Calculated properties

When atomic H on the Ru(10-10) surface (the most weakly bound atom of an adsorbed layer of 10.1 H atoms/nm² (7 per cell), with the others left on the surface, most stable site) is calculated with rev-vdW-DF2, the H z-coordinate relative to the top atoms of the clean slab (positive towards vacuum) is 0.87 Å, the H–Ru NN distance is 1.89 Å, the distance between H and its nearest H neighbour is 2.13 Å, the distance from H to its nearest H neighbor in the adlayer is 2.13 Å and the QTAIM charge of H is -0.20 e.